Calculated properties

We ran r2SCAN-D4//ωB97X-D3(BJ) on gaseous C6H5Br (name: bromobenzene) (remark: this method's mean absolute error is over its lab check's limit) and found that its vertical IP is 8.80 eV. When gaseous HfCl4(OH2) (name: aquatetrachlorohafnium) is calculated with B2GP-PLYP-D3(BJ)//ωB97X-D3(BJ) (remark: not checked against measurements), the vertical IP is 11.25 eV, the IE_ad is 10.18 eV, the vertical electron affinity (VEA) is 0.24 eV, the electron affinity E(optimized neutral) − E(optimized anion) is 0.83 eV and the anion VDE is 1.90 eV. When gaseous NbCl3 (name: niobium trichloride) is calculated with ωB97M-V//ωB97X-D3(BJ) (remark: not checked against measurements), the vertical IP is 8.34 eV, the IE_ad is 8.10 eV, the vertical electron affinity (VEA) is 1.81 eV, the electron affinity E(optimized neutral) − E(optimized anion) is 2.17 eV and the anion VDE is 2.44 eV. When gaseous MoO(NH2) (name: amidooxomolybdenum) is calculated with CCSD(T)//ωB97X-D3(BJ) (remark: not checked against measurements), the vertical IP is 7.72 eV, the IE_ad is 7.66 eV, the vertical electron affinity (VEA) is 0.85 eV, the electron affinity E(optimized neutral) − E(optimized anion) is 0.95 eV and the anion VDE is 0.91 eV. We ran ωB97M-V//ωB97X-D3(BJ) on gaseous AlH (name: aluminium monohydride) and found that its vertical IP is 8.20 eV and its IE_ad is 8.20 eV. When gaseous Ta(NtBu)F (name: (tert-butylimido)fluorotantalum) is calculated with r2SCAN-D4//ωB97X-D3(BJ) (remark: not checked against measurements), the vertical IP is 7.12 eV, the IE_ad is 6.95 eV, the vertical electron affinity (VEA) is 1.00 eV, the electron affinity E(optimized neutral) − E(optimized anion) is 1.19 eV and the anion VDE is 1.67 eV. When gaseous C2H3F (name: fluoroethylene) is calculated with r2SCAN-D4//ωB97X-D3(BJ) (remark: this method's mean absolute error is over its lab check's limit), the vertical IP is 10.34 eV. We ran PBE0-D3(BJ)//ωB97X-D3(BJ) on gaseous InMe2(iPr) (name: isopropyldimethylindium) (remark: not checked against measurements) and found that its vertical IP is 8.05 eV, its IE_ad is 7.07 eV, its electron affinity E(optimized neutral) − E(optimized anion) is 0.34 eV and its anion VDE is 1.03 eV. We ran ωB97M-V//ωB97X-D3(BJ) on gaseous IrFCl2 (name: dichlorofluoroiridium) (remark: not checked against measurements) and found that its vertical IP is 10.23 eV, its vertical electron affinity (VEA) is 3.11 eV, its electron affinity E(optimized neutral) − E(optimized anion) is 3.40 eV and its anion VDE is 3.60 eV. We ran PBE0-D3(BJ)//ωB97X-D3(BJ) on gaseous GaCl2(Me-amd) (name: dichloro(N,N'-dimethylacetamidinato)gallium) (remark: not checked against measurements) and found that its vertical IP is 8.43 eV, its IE_ad is 8.07 eV, its EA (adiabatic, to the rearranged anion) is 0.38 eV and its VDE of the rearranged anion is 2.99 eV. When gaseous SbO2 (name: antimony dioxide) is calculated with r2SCAN-D4//ωB97X-D3(BJ) (remark: not checked against measurements), the vertical IP is 10.26 eV, the vertical electron affinity (VEA) is 3.17 eV, the electron affinity E(optimized neutral) − E(optimized anion) is 3.38 eV and the anion VDE is 3.27 eV. We ran B2GP-PLYP-D3(BJ)//ωB97X-D3(BJ) on gaseous H2S2 (name: disulfane) and found that its vertical IP is 9.96 eV, its IE_ad is 8.90 eV and its electron affinity E(optimized neutral) − E(optimized anion) is 0.71 eV. When gaseous AsCl2(SMe) (name: dichloro(methanethiolato)arsine) is calculated with CCSD(T)//ωB97X-D3(BJ) (remark: not checked against measurements), the vertical IP is 9.64 eV, the IE_ad is 9.23 eV, the vertical electron affinity (VEA) is 0.13 eV, the electron affinity E(optimized neutral) − E(optimized anion) is 1.59 eV and the anion VDE is 3.10 eV. When gaseous ZnEt(OSiH3) (name: ethyl(siloxo)zinc) is calculated with CCSD(T)//ωB97X-D3(BJ) (remark: not checked against measurements), the vertical IP is 10.26 eV, the IE_ad is 9.54 eV, the electron affinity E(optimized neutral) − E(optimized anion) is 0.10 eV and the anion VDE is 1.15 eV. When gaseous SiPh(OMe) (name: methoxo(phenyl)silicon) is calculated with r2SCAN-D4//ωB97X-D3(BJ) (remark: not checked against measurements), the vertical IP is 7.86 eV, the IE_ad is 7.40 eV, the vertical electron affinity (VEA) is 0.63 eV, the electron affinity E(optimized neutral) − E(optimized anion) is 0.82 eV and the anion VDE is 0.90 eV. We ran r2SCAN-D4//ωB97X-D3(BJ) on gaseous Rh(allyl)3 (name: tris(allyl)rhodium) (remark: not checked against measurements) and found that its vertical IP is 7.51 eV, its IE_ad is 6.84 eV, its EA (adiabatic, to the rearranged anion) is 0.19 eV and its VDE of the rearranged anion is 1.32 eV. When gaseous Y(OH) (name: hydroxoyttrium) is calculated with r2SCAN-D4//ωB97X-D3(BJ) (remark: not checked against measurements), the vertical IP is 5.84 eV and the IE_ad is 5.81 eV. We ran B2GP-PLYP-D3(BJ)//ωB97X-D3(BJ) on gaseous SnHI2 (name: hydridodiiodotin) (remark: not checked against measurements) and found that its vertical IP is 8.17 eV, its IE_ad is 7.55 eV and its electron affinity E(optimized neutral) − E(optimized anion) is 3.32 eV. When gaseous SiCl2(AsH3) (name: (arsine)dichlorosilicon) is calculated with CCSD(T)//ωB97X-D3(BJ) (remark: not checked against measurements), the vertical IP is 8.66 eV, the IE_ad is 7.89 eV, the adiabatic electron affinity (anion is a weakly bound complex of fragments) is 1.18 eV and the vertical detachment energy of the anion (weakly bound fragments) is 1.54 eV. When gaseous TaCl4(OiPr) (name: tetrachloro(isopropoxo)tantalum) is calculated with B2GP-PLYP-D3(BJ)//ωB97X-D3(BJ) (remark: not checked against measurements), the vertical IP is 10.70 eV, the IE_ad is 9.57 eV, the vertical electron affinity (VEA) is 1.63 eV, the electron affinity E(optimized neutral) − E(optimized anion) is 1.94 eV and the anion VDE is 2.23 eV. When gaseous Si(OMe)4 (name: tetramethoxysilane) is calculated with ωB97M-V//ωB97X-D3(BJ) (remark: not checked against measurements), the vertical IP is 10.44 eV and the IE_ad is 9.63 eV. We ran CCSD(T)//ωB97X-D3(BJ) on gaseous GaH(NH3) (name: amminehydridogallium) (remark: not checked against measurements) and found that its vertical IP is 7.39 eV and its IE_ad is 7.04 eV. When gaseous AsMe2 (name: dimethylarsenic) is calculated with B2GP-PLYP-D3(BJ)//ωB97X-D3(BJ) (remark: not checked against measurements), the vertical IP is 7.94 eV, the vertical electron affinity (VEA) is 0.50 eV, the electron affinity E(optimized neutral) − E(optimized anion) is 0.60 eV and the anion VDE is 0.60 eV. When gaseous As(O)H (name: hydridooxoarsenic) is calculated with ωB97M-V//ωB97X-D3(BJ) (remark: not checked against measurements), the vertical IP is 10.05 eV, the adiabatic ionization energy (rearranged cation) is 8.04 eV, the vertical electron affinity (VEA) is 1.17 eV, the electron affinity E(optimized neutral) − E(optimized anion) is 1.31 eV and the anion VDE is 1.40 eV.